Calculated properties

periodic stack of TiO₂ and ZrO₂ (001) layers sharing one rutile lattice, (m, n) = (2, 2) cation layers, stress σ = 0, SG I4̄, ideal rutile basis, a ≤ b
functional: PBEsol
remark: the same calculation in r2SCAN+rVV10 missed its lab check; undoped rutile TiO2 comes out much too soft
ω_soft (E ∥ a): 163 cm⁻¹
polar soft-mode frequency ω_SM along b: 163 cm⁻¹
soft-mode frequency along the c axis: 170 cm⁻¹
soft-mode dielectric strength normalised to the sum over all polar phonons (E ∥ a): 0.84
soft-mode share of the b-axis lattice permittivity: 0.84
soft-mode fraction of the ionic dielectric constant along c: 0.17

anatase TiO2 with 2 Sc for Ti and 2 Sb for Ti in 8 formula units, lowest arrangement found, stress-free, space group P2221, the ideal anatase cell's axes a ≤ b
functional: LDA
remark: the same calculation in r2SCAN+rVV10 missed its lab check
ω_soft (E ∥ a): 284 cm⁻¹
polar soft-mode frequency ω_SM along b: 284 cm⁻¹
soft-mode frequency along the c axis: 343 cm⁻¹
soft-mode dielectric strength normalised to the sum over all polar phonons (E ∥ a): 0.17
soft-mode share of the b-axis lattice permittivity: 0.17
soft-mode fraction of the ionic dielectric constant along c: 0.42

anatase TiO₂ co-doped with 1 La substituting for Ti and 1 interstitial Li per 8 formula units, most stable arrangement identified, P1 cell fully relaxed at 0 GPa, ideal anatase axis convention with a ≤ b
functional: PBEsol
remark: the same calculation in r2SCAN+rVV10 missed its lab check; the cell is polar, so this may be a frozen ferroelectric's response
ω_soft (E ∥ a): 242 cm⁻¹
polar soft-mode frequency ω_SM along b: 64 cm⁻¹
soft-mode frequency along the c axis: 342 cm⁻¹
soft-mode dielectric strength normalised to the sum over all polar phonons (E ∥ a): 0.26
soft-mode share of the b-axis lattice permittivity: 0.10
soft-mode fraction of the ionic dielectric constant along c: 0.16

SrTiO₃ (perovskite, 4 f.u.) with 1 In-for-Ti and 1 Nb-for-Ti substitutions, stress-free P1 cell, most stable ordering found, pseudocubic frame with a ≤ b ≤ c
functional: r²SCAN+rVV10
remark: this method missed its lab check; functionals disagree on how polar it is; the cell is polar, so this may be a frozen ferroelectric's response; omits the quantum motion that keeps real SrTiO3 non-polar
ω_soft (E ∥ a): 120 cm⁻¹
polar soft-mode frequency ω_SM along b: 32 cm⁻¹
soft-mode frequency along the c axis: 60 cm⁻¹
soft-mode dielectric strength normalised to the sum over all polar phonons (E ∥ a): 0.24
soft-mode share of the b-axis lattice permittivity: 0.11
soft-mode fraction of the ionic dielectric constant along c: 0.35

anatase TiO₂ co-doped with 2 Al substituting for Ti and 2 interstitial Li per 8 formula units, lowest-energy arrangement identified, zero stress, space group P4̄m2, ideal anatase cell setting with a ≤ b
functional: r²SCAN+rVV10
remark: this method missed its lab check
ω_soft (E ∥ a): 66 cm⁻¹
polar soft-mode frequency ω_SM along b: 66 cm⁻¹
soft-mode frequency along the c axis: 165 cm⁻¹
soft-mode dielectric strength normalised to the sum over all polar phonons (E ∥ a): 0.39
soft-mode share of the b-axis lattice permittivity: 0.39
soft-mode fraction of the ionic dielectric constant along c: 0.46

La-substituted rutile TiO₂ (12-f.u. supercell, 2 La_Ti, 1 oxygen vacancy), minimum-energy configuration among those examined, no residual stress, sp. gr. P1, rutile parent-cell axes (a ≤ b)
functional: PBEsol
remark: the same calculation in r2SCAN+rVV10 missed its lab check; the rutile cell is probably only metastable; the rutile cell is partly reconstructed; the rutile cell can't hold a distortion that may lower it; the cell is polar, so this may be a frozen ferroelectric's response; undoped rutile TiO2 comes out much too soft
ω_soft (E ∥ a): 107 cm⁻¹
polar soft-mode frequency ω_SM along b: 54 cm⁻¹
soft-mode frequency along the c axis: 77 cm⁻¹
soft-mode dielectric strength normalised to the sum over all polar phonons (E ∥ a): 0.15
soft-mode share of the b-axis lattice permittivity: 0.12
soft-mode fraction of the ionic dielectric constant along c: 0.08

TiO₂ anatase, (001) thin film, +2% in-plane biaxial strain, I41/amd, ideal anatase cell setting with a ≤ b
functional: LDA
remark: the same calculation in r2SCAN+rVV10 missed its lab check; r2SCAN+rVV10 missed a lab check of how strain shifts anatase's soft mode
ω_soft (E ∥ a): 193 cm⁻¹
polar soft-mode frequency ω_SM along b: 193 cm⁻¹
soft-mode frequency along the c axis: 363 cm⁻¹
soft-mode dielectric strength normalised to the sum over all polar phonons (E ∥ a): 0.92
soft-mode share of the b-axis lattice permittivity: 0.92
soft-mode fraction of the ionic dielectric constant along c: 1

perovskite SrTiO₃/CaTiO₃ (111) superlattice, repeated bilayers of 3 and 1 cation planes, free of stress, P1 symmetry, pseudocubic axes a, b, c from shortest to longest
functional: LDA
remark: the same calculation in r2SCAN+rVV10 missed its lab check; functionals disagree on how polar it is; the cell is polar, so this may be a frozen ferroelectric's response; its symmetry isn't settled; omits the quantum motion that keeps real SrTiO3 non-polar
ω_soft (E ∥ a): 74 cm⁻¹
polar soft-mode frequency ω_SM along b: 84 cm⁻¹
soft-mode frequency along the c axis: 84 cm⁻¹
soft-mode dielectric strength normalised to the sum over all polar phonons (E ∥ a): 0.37
soft-mode share of the b-axis lattice permittivity: 0.19
soft-mode fraction of the ionic dielectric constant along c: 0.16

anatase TiO2 with 2 Al for Ti and 1 O vacancy in 8 formula units, lowest arrangement found, (101) film at +2% biaxial strain, space group P-1, the ideal anatase cell's axes
functional: PBEsol
remark: the same calculation in r2SCAN+rVV10 missed its lab check; for one orientation of the dopants; r2SCAN+rVV10 missed a lab check of how strain shifts anatase's soft mode
ω_soft (E ∥ a): 531 cm⁻¹
polar soft-mode frequency ω_SM along b: 63 cm⁻¹
soft-mode frequency along the c axis: 319 cm⁻¹
soft-mode dielectric strength normalised to the sum over all polar phonons (E ∥ a): 0.11
soft-mode share of the b-axis lattice permittivity: 0.26
soft-mode fraction of the ionic dielectric constant along c: 0.27

rock-salt polymorph of MgO, film orientation: (001), biaxial strain: +1%, SG: I4/mmm, axes: pseudocubic, a ≤ b
functional: PBEsol
remark: the same calculation in r2SCAN+rVV10 missed its lab check; r2SCAN+rVV10 missed a lab check of how strain shifts anatase's soft mode
ω_soft (E ∥ a): 360 cm⁻¹
polar soft-mode frequency ω_SM along b: 360 cm⁻¹
soft-mode frequency along the c axis: 414 cm⁻¹
soft-mode dielectric strength normalised to the sum over all polar phonons (E ∥ a): 1
soft-mode share of the b-axis lattice permittivity: 1
soft-mode fraction of the ionic dielectric constant along c: 1

perovskite-type BaZrO₃, film orientation: (001), biaxial strain: -2%, SG: I4/mcm, axes: pseudocubic, a ≤ b
functional: r²SCAN+rVV10
remark: this method missed its lab check; r2SCAN+rVV10 missed a lab check of how strain shifts anatase's soft mode
ω_soft (E ∥ a): 136 cm⁻¹
polar soft-mode frequency ω_SM along b: 136 cm⁻¹
soft-mode frequency along the c axis: 138 cm⁻¹
soft-mode dielectric strength normalised to the sum over all polar phonons (E ∥ a): 0.32
soft-mode share of the b-axis lattice permittivity: 0.32
soft-mode fraction of the ionic dielectric constant along c: 0.54

perovskite BaTiO3 with 5 Sn for Ti in 8 formula units, one quasi-random cell, stress-free, space group Amm2, pseudocubic axes a ≤ b ≤ c
functional: PBEsol
remark: the same calculation in r2SCAN+rVV10 missed its lab check
ω_soft (E ∥ a): 128 cm⁻¹
polar soft-mode frequency ω_SM along b: 125 cm⁻¹
soft-mode frequency along the c axis: 125 cm⁻¹
soft-mode dielectric strength normalised to the sum over all polar phonons (E ∥ a): 0.13
soft-mode share of the b-axis lattice permittivity: 0.10
soft-mode fraction of the ionic dielectric constant along c: 0.10